DFT results

Pu$_2$AgS$_4$ in #227 | r2SCAN+rVV10 | occupied S 3p band center relative to the Fermi level -2.91 eV
GeTe$_2$ in #15 | r2SCAN+rVV10 | occupied Te 5p band center relative to the Fermi level -2.19 eV
La4GeS3 in I4/mmm | r2SCAN+rVV10 | occupied Ge 4p band center relative to the Fermi level -1.67 eV | 3p-projected electron count per S site in the occupied bands 4.5 | occupied S 3p band center relative to the Fermi level -4.40 eV
Y6As5P in C2/m | DFT (r2SCAN) | occupied P 3p band center relative to the Fermi level -2.36 eV
ZrSc$_3$C$_2$Se$_2$ in #156 | DFT (r2SCAN) | occupied Se 4p band center relative to the Fermi level -4.12 eV
U$_2$As in #11 | DFT (r2SCAN) | occupied As 4p band center relative to the Fermi level -3.50 eV
IrSn$_3$S$_8$ in #12 | r2SCAN+rVV10 | occupied S 3p band center relative to the Fermi level -2.65 eV
Y4Nb2Sn3C3 in C2/c | DFT (r2SCAN) | occupied Sn 5p band center relative to the Fermi level -2.61 eV | 2p-projected electron count per C site in the occupied bands 3.2 | occupied C 2p band center relative to the Fermi level -2.97 eV
PbZn$_2$As$_2$ in #164 | DFT (r2SCAN) | occupied As 4s band center relative to the Fermi level -11.33 eV | 4p-projected electron count per As site in the occupied bands 4.4 | occupied As 4p band center relative to the Fermi level -3.26 eV
In$_4$GeSb$_2$Po in #121 | r2SCAN+rVV10 | occupied Po 6p band center relative to the Fermi level -2.75 eV
Rh$_6$YbP$_4$ in #174 | DFT (r2SCAN) | occupied P 3p band center relative to the Fermi level -5.36 eV
Y$_5$PTe$_5$ in #12 | r2SCAN+rVV10 | occupied Te 5p band center relative to the Fermi level -3.67 eV
CdTlK$_2$Br$_6$ in #14 | r2SCAN+rVV10 | occupied Cd 4d band center relative to the Fermi level -8.24 eV | 4p-projected electron count per Br site in the occupied bands 5.6 | occupied Br 4p band center relative to the Fermi level -2.31 eV
LaNiAs2 in P4/nmm | DFT (r2SCAN) | occupied As 4s band center relative to the Fermi level -11.04 eV | 4p-projected electron count per As site in the occupied bands 3.6 | occupied As 4p band center relative to the Fermi level -3.29 eV
SnAs$_3$ in #25 | DFT (r2SCAN) | occupied As 4p band center relative to the Fermi level -3.63 eV
InPd$_4$Sb$_{12}$ in #204 | r2SCAN+rVV10 | occupied Sb 5s band center relative to the Fermi level -9.52 eV | 5p-projected electron count per Sb site in the occupied bands 3.2 | occupied Sb 5p band center relative to the Fermi level -3.53 eV
TaZrSi$_2$As$_2$ in #99 | DFT (r2SCAN) | occupied As 4s band center relative to the Fermi level -11.08 eV | 4p-projected electron count per As site in the occupied bands 3.5 | occupied As 4p band center relative to the Fermi level -3.24 eV
PuCuKTeS$_2$ in #11 | r2SCAN+rVV10 | occupied S 3p band center relative to the Fermi level -2.93 eV
Y3AsTe2 in Immm | r2SCAN+rVV10 | occupied Te 5s band center relative to the Fermi level -12.77 eV | 5p-projected electron count per Te site in the occupied bands 4.5 | occupied Te 5p band center relative to the Fermi level -4.43 eV
Y$_6$SbAs$_2$Se$_3$ in #12 | r2SCAN+rVV10 | occupied As 4s band center relative to the Fermi level -11.52 eV | 4p-projected electron count per As site in the occupied bands 3.9 | occupied As 4p band center relative to the Fermi level -3.39 eV | 4p-projected electron count per Se site in the occupied bands 4.7 | occupied Se 4p band center relative to the Fermi level -4.96 eV
MnBi$_3$Se$_6$ in #146 | r2SCAN+rVV10 | occupied Se 4p band center relative to the Fermi level -2.51 eV
Li2Cu2NpTe4 in C2/m | r2SCAN+rVV10 | occupied Te 5s band center relative to the Fermi level -11.06 eV | 5p-projected electron count per Te site in the occupied bands 4.6 | occupied Te 5p band center relative to the Fermi level -2.61 eV
Sn$_5$PTe$_4$ in #44 | r2SCAN+rVV10 | occupied Te 5s band center relative to the Fermi level -11.41 eV | 5p-projected electron count per Te site in the occupied bands 4.3 | occupied Te 5p band center relative to the Fermi level -2.98 eV
MgAg$_2$AsSe$_4$ in #82 | r2SCAN+rVV10 | occupied Se 4p band center relative to the Fermi level -3.30 eV